F_i migration along the (011) twin boundary of C54-phase TiSi2, lattice parameters labelled so that a < b < c / r2SCAN (remark: not checked against measurements; some host atoms leave their sites in the lowest form) / defect formation energy at the boundary minus that of the same defect in bulk TiSi2: -1.11 eV